{"compound": "InGaZnO4", "space_group": "P2/m", "system": "Re on Ga's site, with its cations ordered, net spin 0 μB at charge +4 and 1 μB at charge +3", "method": "r2SCAN", "remark": "one charge would lose its carrier to a band", "mass-weighted lattice relaxation ΔQ between the +4 and +3 charge states [amu^½ Å]": 2.39, "maximum displacement of any atom between the q = +4 and q = +3 geometries [angstrom]": 0.10}
{"compound": "monoclinic ZrHfO4", "space_group": "Pc", "system": "Y on the Hf site (YHf), spin-polarized, total moment 1 μB at charge state 0 and 0 μB at charge state -1", "method": "HISS", "remark": "the same atoms are lower as another defect", "mass-weighted lattice relaxation ΔQ between the 0 and -1 charge states [amu^½ Å]": 3.38, "maximum displacement of any atom between the q = 0 and q = -1 geometries [angstrom]": 0.16}
{"compound": "monoclinic HfO2", "system": "W on the Hf site (WHf), M_tot = 2 μ_B at q = -2, M_tot = 1 μ_B at q = -3, metastable state at q = -3", "method": "DD-r²SCAN", "remark": "one charge is never the lowest (negative U); the same atoms are lower as another defect", "mass-weighted lattice relaxation ΔQ between the -2 and -3 charge states [amu^½ Å]": 3.83, "maximum displacement of any atom between the q = -2 and q = -3 geometries [angstrom]": 0.24}
{"compound": "β-Si3N4", "system": "Sb on the N site (SbN), 3-fold Si-coordinated N site, mean distance 1.74 Å, total magnetic moment 0 μB for q = +2 and 1 μB for q = +1, metastable configuration for q = +2", "method": "HSE06", "remark": "it has rearranged away from the named sites; one charge is never the lowest (negative U)", "mass-weighted lattice relaxation ΔQ between the +2 and +1 charge states [amu^½ Å]": 2.66, "maximum displacement of any atom between the q = +2 and q = +1 geometries [angstrom]": 0.20}
{"compound": "4H-SiC", "system": "Au in an interstitial position (Au_i), M_tot = 1 μ_B at q = 0, M_tot = 0 μ_B at q = -1, metastable state at q = 0", "method": "HISS", "remark": "one charge is never the lowest (negative U)", "mass-weighted lattice relaxation ΔQ between the 0 and -1 charge states [amu^½ Å]": 1.54, "maximum displacement of any atom between the q = 0 and q = -1 geometries [angstrom]": 0.12}
{"compound": "Si", "system": "substitutional Y (YSi), spin-polarized, total moment 1 μB at charge state 0 and 0 μB at charge state -1", "method": "HSE06", "mass-weighted lattice relaxation ΔQ between the 0 and -1 charge states [amu^½ Å]": 3.87, "maximum displacement of any atom between the q = 0 and q = -1 geometries [angstrom]": 0.33}
{"compound": "alpha-quartz SiO2", "system": "missing Si atom (VSi), M_tot = 1 μ_B at q = -1, M_tot = 0 μ_B at q = -2, metastable state at q = -2", "method": "r2SCAN", "remark": "one charge is never the lowest (negative U)", "mass-weighted lattice relaxation ΔQ between the -1 and -2 charge states [amu^½ Å]": 3.71, "maximum displacement of any atom between the q = -1 and q = -2 geometries [angstrom]": 0.49}
{"compound": "α-Al2O3", "space_group": "R-3c", "system": "interstitial Ir, net spin 1 μB at charge +2 and 0 μB at charge +1", "method": "r2SCAN", "mass-weighted lattice relaxation ΔQ between the +2 and +1 charge states [amu^½ Å]": 4.57, "maximum displacement of any atom between the q = +2 and q = +1 geometries [angstrom]": 0.29}
{"compound": "wurtzite GaN", "space_group": "P63mc", "system": "Pb on Ga's site, net spin 1 μB at charge 0 and 0 μB at charge -1", "method": "DD-r²SCAN", "mass-weighted lattice relaxation ΔQ between the 0 and -1 charge states [amu^½ Å]": 1.66, "maximum displacement of any atom between the q = 0 and q = -1 geometries [angstrom]": 0.23}
{"compound": "monoclinic ZrO2", "system": "Ca on the Zr site (CaZr), spin-polarized, total moment 1 μB at charge state -1 and 0 μB at charge state -2", "method": "HSE06", "remark": "one charge is never the lowest (negative U)", "mass-weighted lattice relaxation ΔQ between the -1 and -2 charge states [amu^½ Å]": 2.46, "maximum displacement of any atom between the q = -1 and q = -2 geometries [angstrom]": 0.17}
{"compound": "bixbyite In2O3", "space_group": "Ia-3", "system": "vacancy of In, on the In site with 6 O neighbours at a mean 2.19 Å, net spin 3 μB at charge +2 and 2 μB at charge +1", "method": "DD-r²SCAN", "remark": "the same atoms are lower as another defect; the spin is unsure", "mass-weighted lattice relaxation ΔQ between the +2 and +1 charge states [amu^½ Å]": 3.00, "maximum displacement of any atom between the q = +2 and q = +1 geometries [angstrom]": 0.17}
{"compound": "hexagonal La2O3", "space_group": "P-3m1", "system": "Zr on La's site, net spin 0 μB at charge +1 and 1 μB at charge 0, in a metastable form at charge +1", "method": "r2SCAN", "mass-weighted lattice relaxation ΔQ between the +1 and 0 charge states [amu^½ Å]": 2.62, "maximum displacement of any atom between the q = +1 and q = 0 geometries [angstrom]": 0.13}
{"compound": "interstitial hydrogen near the Si4O5N2/Si(001) heterointerface", "system": "z = 4.3 Å into a-Si4O5N2 (z = 0 at interface 1), nearest bonded atoms 1 N at q = +1 and 1 Si at q = -1", "method": "HSE06", "remark": "one site in one model; one charge is only metastable; this method missed its lab check; includes rebonding", "1D configuration coordinate offset ΔQ, charge states 0/-1 [amu^½ Å]": 5.7}
{"compound": "O vacancy near the interface of SiO2 on the polar faces of GaN", "system": "interface 2, GaN (000-1) (N face)/amorphous SiO2, d = 4.1 Å into the SiO2, site bonded to 2 Si atoms", "method": "HSE06", "remark": "one site in one model; this method missed its lab check; includes rebonding", "1D configuration coordinate offset ΔQ, charge states +2/0 [amu^½ Å]": 10.6}
{"compound": "interstitial H near SiO2 on Si-strained Si0.75Ge0.25(110)", "system": "z = 5.2 Å into a-SiO2 (z = 0 at interface 2), nearest bonded atoms 1 O at q = +1 and 1 Si at q = -1", "method": "HSE06", "remark": "one site in one model; one charge is only metastable; its depth differs with its charge; this method missed its lab check; includes rebonding", "1D configuration coordinate offset ΔQ, charge states +1/0 [amu^½ Å]": 4.4}
{"compound": "H_i near the a-SiO2/a-InGaZnO4 interface", "system": "amorphous InGaZnO4 layer, 1.9 Å away from interface 2, bonded to 1 oxygen atom(s) when the charge is +1 and 1 when it is -1", "method": "HSE06", "remark": "one site in one model; one charge is only metastable; the glass itself may hold the carrier; the H stays a proton, with its electrons on the stack's own atoms; this method missed its lab check; includes rebonding", "1D configuration coordinate offset ΔQ, charge states +1/-1 [amu^½ Å]": 16.8}